First-principles data

Task: estimate the r2SCAN result for Ti2Ni-type Hf2Rh.
Answer: zz component of the Rh electric-field-gradient tensor in its principal axis system 9.90 ×10²¹ V/m² and EFG asymmetry parameter η at the Rh site 0.00

Q: What does r2SCAN give for LaAu3Ga3 in Pmmn?
A: The zz component of the La electric-field-gradient tensor in its principal axis system is -5.45 ×10²¹ V/m², the EFG asymmetry parameter η at the La site is 0.18, the modulus of the lanthanum nuclear quadrupole coupling e²Qq/h is 27.2 MHz and the highest NQR transition frequency for La is 5.80 MHz.

Task: estimate the r2SCAN result for VMnNiPt in Pmmm.
Answer: zz component of the V electric-field-gradient tensor in its principal axis system -1.07 ×10²¹ V/m², EFG asymmetry parameter η at the V site 0.25, modulus of the vanadium nuclear quadrupole coupling e²Qq/h 1.35 MHz, highest NQR transition frequency for V 0.287 MHz, zz component of the Mn electric-field-gradient tensor in its principal axis system 1.54 ×10²¹ V/m² and EFG asymmetry parameter η at the Mn site 0.20

Task: estimate the r2SCAN result for Sc2FeRh in P4/mmm.
Answer: zz component of the Sc electric-field-gradient tensor in its principal axis system -0.72 ×10²¹ V/m², EFG asymmetry parameter η at the Sc site 0.00, modulus of the scandium nuclear quadrupole coupling e²Qq/h 3.81 MHz, highest NQR transition frequency for Sc 0.816 MHz, zz component of the Fe electric-field-gradient tensor in its principal axis system -3.45 ×10²¹ V/m² and EFG asymmetry parameter η at the Fe site 0.00